{"compound": "gas-phase reaction Si(NMe2)3(OiPr) → Si(NMe2)3(OH) + propene", "method": "PBE0-D3(BJ)", "remark": "not checked against measurements", "heat of reaction at 298 K (ΔH, negative if exothermic) [kJ/mol]": 73.5, "ΔS_rxn at 298 K and 1 bar [J/(mol K)]": 194}